Calculated properties

PBEsol predicts that Hf3Co7Ni2 (space group C2/m) has an average DOS within approximately ±0.4 eV of the Fermi level of 1.215 states/eV per atom, a spin polarization near EF of -28.01 % and a maximum site-projected spin moment of 0.887 Bohr magnetons.

r2SCAN predicts that Rb2HgGeSe4 (space group I-4) has a calculated band gap Eg of 1.45 eV.

MACE-MPA-0 (machine-learned potential) predicts that neutral Ge on the Nb site (6-fold site) in Nb3Ge2 (space group P4/mbm) (30-atom cell, Ge-rich) (remark: doubtful) has a formation energy of 1.73 eV.

HSE12+SOC gives a (010)-oriented CsPdCl3 surface (space group Ibam) (13.6 Å film) (remark: doubtful: it includes the strain energy of another functional's geometry) a surface energy of 0.12 J/m^2.

r²SCAN+rVV10 predicts that a neutral Sr-on-Y antisite (6-fold site) in SrCaY4S8 (space group R3m) (28-atom cell) has a total magnetic moment per cell of 1 Bohr magnetons and a maximum site-projected spin moment of 0.155 Bohr magnetons.

r2SCAN gives P substituting for C (site 2 of 2) in HfTi7C2N2 (space group Pmm2) (1 in 8) a unit cell dimension a of 3.135 Å, a unit-cell edge length b of 7.061 Å, a cell length c of 7.233 Å, an avg. dopant–NN distance (6 neighbors) of 2.308 Å and a relative change in mean atomic volume of 1.979 %.

r²SCAN+D3(BJ)-ATM predicts that Zr12Si4O31F (space group Cm) has a maximum site-projected spin moment of 0.371 Bohr magnetons.

r2SCAN predicts that a (100) film of Hf5In2 (about 13 Å thick ({211} on the underlying cubic axes)) has a workfunction of 3.71 eV.